Calculations on a surface Hf atom (bonded to 6 O, and to C of the adsorbate; 0.9 Å below the adsorbate-free surface's top heavy atom) beside intact adsorbed AlMe2Cl on bare monoclinic HfO2(-111) (coverage 0.76 per nm²) with PBEsol ΔSCF on r2SCAN+rVV10 geometries (remark: its lab check passed, but had no case like this; its calibration, in a metal, may not carry over; less sure for a transition metal in a compound) yield a core-level Hf 4f7/2 binding energy (from the vacuum level of the adsorbate-free surface, calibrated to one measured line) of 21.40 eV.